Computed values

| crystal | functional | work of separation [J/m2] | shortest film–substrate distance [angstrom] | interface dipole barrier [eV] |
|---|---|---|---|---|
| tetragonal ZnSnAs₂(110)/vacancy-ordered double perovskite Cs₂ZrCl₆(110) junction | r²SCAN+rVV10 | 0.129 | 3.34 | 0.0773 |